DFT results

DFT-PBE run on monoclinic Cd₄SSe₂Te (space group Pm, no. 6), uniaxial strain ∥ [010]: +1.5% finished: longest distance from Te to its first shell of neighbours = 2.848 Å, mean transverse strain = -0.519 %